DFT results

Calculations on an Ir atom occupying a Ru lattice site (Ir_Ru) (next to 4 Al, 6 Ru and 4 Ta) in TaRu5Al4 (P4/mmm, tetragonal) (substitution level 1/20) with r²SCAN+rVV10 yield a density of states N(E) averaged over approximately E_F ± 0.4 eV of 0.493 states/eV per atom.
Calculations on CsKO (C2/m, monoclinic) with GGA-PBEsol yield an isotropic shear modulus μ (Hill approximation) of 3.46 GPa, an E_Hill of 8.57 GPa, a ν (Hill average) of 0.240, a longitudinal wave speed c_L in a polycrystal of 1.733 km/s and a transverse wave speed c_T in a polycrystalline solid of 1.014 km/s.
With HSE, we obtain for the BaPd4B (001) surface (Pnma, orthorhombic) (film 6.0 angstroms in thickness) a calculated band-gap energy of 0.00 eV.
With CAM-B3LYP, we obtain for Y5ScN6 (C2/m) a calculated maximum bandgap in the neighbourhood of the Fermi energy of 3.873 eV and a calculated highest occupied to lowest unoccupied eigenvalue gap of 3.873 eV.
Calculations on a neutral Pd vacancy (V_Pd) (site 3 of 7) in Pd14CuBi (Amm2, orthorhombic) (32-atom supercell) with AM05 yield a density of states N(E) averaged over approximately E_F ± 0.4 eV of 1.343 states/eV per atom.
Calculations on the (010) surface of Ti6Ir5 (Cmmm) (19.0 Å film) with vdW-DF3-opt1 (remark: doubtful: it includes the strain energy of another functional's geometry) yield a γ_surf of 2.22 J m⁻².
With r²SCAN, we obtain for the Hf2ZrTiN4 (010) surface (C2/m, monoclinic) (film 4.7 angstroms in thickness) a density of states N(E) averaged over approximately E_F ± 0.2 eV of 0.665 states/eV per atom.
Calculations on a neutral Co interstitial in Co2Al2Ge (P-3m1) (30-atom cell) with HSE12s yield a density of states N(E) averaged over approximately E_F ± 0.4 eV of 0.289 states/eV per atom.
With r²SCAN, we obtain for a neutral N vacancy (site 2 of 8) in YSc4In3N8 (Pm) (32-atom cell, from the pure elements) a defect formation energy of 3.68 eV.
Calculations on the (100) surface of Fe2Pd3Ni (C2/m) (15.8 Å film) with GGA-PBEsol yield a work function Φ of 4.44 eV.
Calculations on the AuAg4Al (100) surface (Cmmm, orthorhombic) (film 7.8 angstroms in thickness) with HSE (remark: doubtful: it includes the strain energy of another functional's geometry) yield a γ_surf of 0.96 J m⁻².
With TM, we obtain for a neutral Mg vacancy (site 4 of 7) in Mg14YSn (Amm2) (32-atom cell) a density of states N(E) averaged over approximately E_F ± 0.4 eV of 0.460 states/eV per atom.